DFT results

P in place of one Al atom 2.2 Å below the Al/Rh-terminated RhAl(110) surface / rev-vdW-DF2 / height h of P above the top atoms of the bare surface: -2.12 angstrom / distance of P from the ideal lattice position: 0.07 angstrom / r(P–nearest Rh): 2.34 angstrom / net charge on phosphorus (Bader partitioning): 0.02 e / largest host-lattice atomic displacement u_max: 0.15 angstrom
P in place of one Si atom in the top plane of the Si-terminated tetragonal MoSi2(112) surface / rev-vdW-DF2 / height h of P above the top atoms of the bare surface: 0.17 angstrom / distance of P from the ideal lattice position: 0.63 angstrom / r(P–nearest Si): 2.34 angstrom / r(P–nearest Mo): 2.61 angstrom / net charge on phosphorus (Bader partitioning): -0.59 e / largest host-lattice atomic displacement u_max: 0.46 angstrom
P_Si defect in the first atomic layer of Si-terminated t-WSi2(112) / rev-vdW-DF2 / height h of P above the top atoms of the bare surface: 0.14 angstrom / distance of P from the ideal lattice position: 0.43 angstrom / r(P–nearest Si): 2.36 angstrom / r(P–nearest W): 2.61 angstrom / net charge on phosphorus (Bader partitioning): -0.58 e / largest host-lattice atomic displacement u_max: 0.27 angstrom